{"formula": "copper iron tin sulfide (Cu2FeSnS4)", "sg": "Fmm2", "case": "uniaxial [100] strain of +1%", "xc": "MACE-MPA-0 (machine-learned potential)", "strain energy E_s [meV atom⁻¹]": 0.398, "uniaxial stress (tension positive) [GPa]": 0.636}
{"formula": "RhCu3", "sg": "Cmme", "case": "under 4 GPa pressure", "xc": "PBEsol", "lattice parameter a [Å]": 2.649, "lattice parameter b [Å]": 4.317, "c-axis length [Å]": 16.90, "crystallographic density D_x [g/cm3]": 10.09, "mean nearest-neighbour distance [Å]": 2.460, "shortest Cu–neighbor distance in the first coordination shell [Å]": 2.434}
{"formula": "TiNbRu2", "sg": "Fm-3m", "case": "under 15 GPa pressure", "xc": "SevenNet-0 (machine-learned potential)", "volume [Å3/atom]": 15}
{"formula": "ordered Hf0.5Ti0.5Si", "sg": "Pmc2_1", "case": "uniaxial [100] strain of +2.4%", "xc": "PBEsol", "distance from Hf to its farthest first-shell neighbor [Å]": 2.818, "strain averaged over the two transverse directions [%]": -0.668}
{"formula": "BST50 (BaSrTi2O6)", "sg": "P4/mmm", "xc": "GLLB-SC", "remark": "doubtful", "directional harmonic mean hole mass ⟨1/m_h*⟩⁻¹ [m_0]": 1.391}
{"formula": "ordered CuS0.5Se0.5", "sg": "P3m1", "xc": "PBEsol", "DOS near E_F (about ±0.4 eV) [states/eV per atom]": 0.303}
{"formula": "GeC3O8", "sg": "C2", "xc": "PBEsol", "lowest ω_opt(Γ) (< 0 if imaginary) [cm⁻¹]": 143.8, "average high-frequency dielectric constant": 3.356, "directionally averaged long-wavelength refractive index": 1.832}
{"formula": "Ba2SbVO6", "sg": "Amm2", "xc": "PBE", "directional harmonic mean hole mass ⟨1/m_h*⟩⁻¹ [m_0]": 1.832}